Ir_1/α-Al2O3(0001) (adatom on the bare support)
functional: transition-state theory on rev-vdW-DF2 with r2SCAN+rVV10's prefactor
remark: the same calculation in r2SCAN+rVV10 missed its lab check on barriers; assumes that the spin changes freely along the path
rate per path of hopping in the easiest direction (25 °C): 130 s⁻¹
rate per path of hopping in the easiest direction (100 °C): 17000 s⁻¹
rate per path of hopping in the easiest direction (250 °C): 4.6e+06 s⁻¹
rate per path of hopping in the easiest direction (400 °C): 1e+08 s⁻¹

gas-phase EI fragmentation pathway Zn(CF3)2 + e⁻ → [Zn(CF3)]⁺ + CF3 + 2e⁻
functional: ωB97M-V//ωB97X-D3(BJ)
remark: not checked against measurements
thermochemical threshold energy at 0 K: 11.31 eV

amorphous Ga2O3, Ga atom (neighbours O at 1.94, 1.95, 1.95 and 2.05 Å; H at 1.62 Å; nearest metal Ga at 2.93 Å; 1.62 Å from the defect) at an O vacancy holding one H (charge -1; as H on metal; the missing O was bonded to 3 Ga; nearest metals Ga at 1.6 Å, Ga at 1.9 Å, Ga at 2.4 Å, Ga at 3.2 Å and Ga at 3.5 Å)
functional: DFT (r2SCAN)
remark: not checked against measurements; a learned potential made the glass; metals trap two of the electrons, and in HSE06 such forms are almost never as stable as charge +1; without the cell's charged background, about 0.2 eV higher per unit of positive charge; with the core hole its sign may differ
initial-state Ga 1s binding-energy shift (relative to its element's mean in the defect-free film): 0.37 eV
initial-state Ga 1s binding-energy shift (relative to the same atom without the defect): 0.38 eV

amorphous 2:3:1 indium-gallium-zinc oxide, O atom (bonded to 3 In and 1 Ga at 1.85 to 2.31 Å), undefected host, quenched structure no. 1
functional: r2SCAN with semicore states
remark: such values missed their lab check; a learned potential made the glass
quadrupole coupling C_Q of ¹⁷O: 2.68 MHz

O vacancy near the SiO2/Si0.5Ge0.5(001) interface, with Si0.5Ge0.5 strained to Si, in Si0.5Ge0.5, 0.1 Å from interface 2, bonded to 2 Si atoms
functional: hybrid DFT (HSE06)
remark: one site in one model
net spin moment (charge state 0): 0.00 μB
shortest distance across the vacancy, Si-Si (charge state 0): 2.72 Å

dissociation of adsorbed CHCCHCCCH into adsorbed CHCCCHCC and H on Ru(10-11)
functional: r2SCAN+rVV10//rev-vdW-DF2
remark: the same calculation in rev-vdW-DF2 missed its lab check
activation barrier from the adsorbed reactant: 0.74 eV

amorphous 2:1:3 indium-gallium-zinc oxide, O atom (bonded to 3 In and 1 Zn; 2.68 Å from the defect) at an O vacancy holding one H (charge -1; as H on metal; the missing O was bonded to 2 In and 1 Zn; nearest metals Zn at 1.8 Å, In at 2.1 Å, In at 2.3 Å, In at 3.3 Å and In at 3.4 Å)
functional: HSE06 on r2SCAN geometries
remark: such values missed their lab check; a learned potential made the glass; metals trap two of the electrons, and in HSE06 such forms are almost never as stable as charge +1; includes a lasting rearrangement of the glass
quadrupole coupling C_Q of ¹⁷O: 1.49 MHz

elementary step *SiCl → *Cl + *Si on W(110)
functional: harmonic transition-state theory on optB88-vdW//rev-vdW-DF2
remark: the same calculation in rev-vdW-DF2 missed its lab check on barriers; the saddle is mainly another motion than the bond's breaking
log10 of the forward rate constant in s⁻¹ (200 °C): 7.9
log10 of the forward rate constant in s⁻¹ (300 °C): 8.6
log10 of the forward rate constant in s⁻¹ (400 °C): 9.2
log10 of the backward rate constant in s⁻¹ (300 °C, per site at unit coverages): 3.5

gaseous GaMeBr, name: bromo(methyl)gallium
functional: ωB97M-V without VV10//ωB97X-D3(BJ)
dipole moment: 2.70 D

monoclinic ZrO2 [P21/c], Fe on Zr's site, charge -1, spin 5/2, about C1 symmetry, nucleus: Zr with 7 O at 2.03 to 2.31 Å, 3.83 Å from the atom with the most spin
functional: hybrid DFT (HSE06)
remark: not checked against measurements
quadrupole coupling eQVzz/h of ⁹¹Zr: -24.9 MHz
field-gradient asymmetry η: 0.16

clean monoclinic HfO2(001), ordered monolayer of the phosphonic acid C4H11O3P (R-PO(OH)2 → RPO3H* + H*, R = butyl, H* on a surface anion), 3.79 molecules per square nanometre, with 1 in the computational cell
functional: r2SCAN+rVV10 on rev-vdW-DF2 geometries
remark: not checked against measurements; includes a rearrangement of the surface
reaction energy per molecule (from the uncoated surface and the gas, negative if favourable): -4.04 eV

Sn substituting for one Ta atom at a depth of 3.3 Å in Si-terminated TaSi2(10-12)
functional: rev-vdW-DF2
remark: this method missed its lab check on pure metals; metastable, as a structure with a displaced host atom lies lower; reference state: metastable, as a structure with a displaced host atom lies lower
segregation energy (from the like site 4.2 Å deep, negative if this site is favored): -0.57 eV

isolated neutral Si–Si atom pair, lowest-energy state found, zero impact parameter, as a function of c.m. collision energy
functional: scalar-relativistic r2SCAN
remark: not checked against measurements
distance of closest approach (at 1000 eV): 0.392 Å
distance of closest approach (at 3000 eV): 0.2386 Å

aqueous [Si(C6H6O7)(OH)2(H2O)], trigonal bipyramidal, singlet, ligand bound by 1 alcohol O and 1 carboxyl O, protonated at carboxyl O ×2; ligand, in any protonation state: citrate
functional: B3LYP-D4/C-PCM with no outer waters
O-H bond length of the most positive H: 0.974 Å
zero-point energy: 492.4 kJ/mol
coordination number of Si: 5

single interstitial Ca atom in a-Si3N4, mean over the most stable site of each cell
functional: r2SCAN+rVV10 on r2SCAN geometries
remark: not checked against measurements; a learned potential made the glass; the guest binds to a flaw of the glass in some cells; a charge between them is left out, as it didn't stay on the guest
transition level above valence band (+2/0): 1.39 eV

gaseous PHBr2, name: dibromophosphine
functional: ωB97M-V//ωB97X-D3(BJ)
vertical ionization energy: 9.85 eV